DFT results

crystal & case & functional & magnetic moment within the O's atomic spheres (at 67.96 fs) [μB] \\
\hline
surface obtained by adding 11.2 O atoms per nm² to the bare (100) face of TiN & recoil ejection of O from the surface, kick along the outward normal to the O atom, which has 2 O-Ti bonds to the surface and is outermost, 0.71 nm² cell at 0 K, one trajectory after a recoil of 10.04 eV & r²SCAN molecular dynamics & 1.31 \\